| Crystal | Symmetry | Case | Functional | Result |
|---|---|---|---|---|
| MnCs<sub>2</sub>Cl<sub>5</sub>Br | I4mm | - | optB88-vdW | maximum site-projected spin moment 2.861 μB |
| Sn<sub>2</sub>Rh | I4/mcm | (110) biaxial strain, ε = +3% | PBEsol | density of electronic states g(E) within roughly 0.2 eV on either side of the Fermi level 0.429 states/eV per atom; strain energy E<sub>s</sub> 21.40 meV atom⁻¹; mean in-plane stress σ<sub>∥</sub> (positive = tensile) 5.631 GPa |
| Rh<sub>3</sub>ScB<sub>2</sub> | P6/mmm | - | MS2 | atomic volume 12.5 Å3/atom |
| AgYO<sub>2</sub> | P2/m | - | r2SCAN | atomic volume 15.5 Å3/atom |
| Si2GeSn | Cm | -1% uniaxial strain along [010] | PBEsol | atomic volume 24.7 Å3/atom |
| CrNa<sub>3</sub>H<sub>6</sub> | R-3 | - | PBEsol+SOC | conduction-band effective mass 0.97 mₑ |
| CoPt8 | I4/mmm | +0.75% biaxial strain in the (001) plane | HSE03 | net magnetic moment μ 0.52 Bohr magnetons per atom |
| SrCd2F6 | P-31m | - | PBEsol | C13 53.65 GPa; C33 55.52 GPa; C44 30.99 GPa; Hill-averaged Poisson ratio 0.359; polycrystalline longitudinal sound velocity 4.244 km/s; polycrystalline transverse sound velocity 1.989 km/s |
| PtRu | P4/mmm | under +1.8% shear between [100] and [001] | PBEsol | lowest optical-branch frequency at the BZ center (negative for an imaginary mode) 160.4 cm⁻¹ |
| TaSc2Ru3 | P4/mmm | - | PBEsol | C33 328.9 GPa; C44 74.14 GPa; Hill-averaged Poisson ratio 0.289; polycrystalline longitudinal sound velocity 5.572 km/s; polycrystalline transverse sound velocity 3.035 km/s; Debye temperature from elastic wave velocities 401.9 K |
| LuNa<sub>3</sub>O<sub>3</sub> | Pm-3m | - | PBEsol | ΔH<sub>f</sub> -2.14 eV atom⁻¹ |
| Al4P2AsSb | Amm2 | - | r2SCAN | largest As–ligand distance in the first coordination shell 2.488 Å |
| Zn<sub>4</sub>CaSe<sub>4</sub>Te | Imm2 | - | HSE06 | calculated smallest valence-to-conduction band gap at the same k-point 2.036 eV |
| GaIn<sub>5</sub>As<sub>6</sub> | P-4m2 | - | PET-MAD-S 1.6 (machine-learned potential) | lattice thermal conductivity (κ<sub>xx</sub> + κ<sub>yy</sub> + κ<sub>zz</sub>)/3 at 300 K 14.75 W/m-K; phonon thermal conductivity perpendicular to the c-axis at 300 K 15.66 W/m-K; phonon thermal conductivity along the c-axis at 300 K 12.92 W/m-K; orientation-averaged phonon thermal conductivity at 300 K for isotopically pure material 14.78 W/m-K |
| Ga6As5Sb | Pmm2 | - | PBEsol | atomic volume 23.6 Å3/atom |
| B3 BeSe | - | under +3% shear between [001] and [110] | r2SCAN | average distance from each atom to its closest neighbor 2.219 Å; minimum distance from Be to its nearest neighbors 2.219 Å; largest Be–ligand distance in the first coordination shell 2.257 Å |